First-principles data

When 2H-silicon carbide [P6_3mc] (started as wurtzite) is calculated with DFT-PBEsol, the E − E(P63mc) is 3.38 meV per atom. We ran DFT-PBEsol on wurtzite zinc sulfide [P6_3mc] (started as wurtzite) and found that its E − E(P63mc) is 2.00 meV per atom.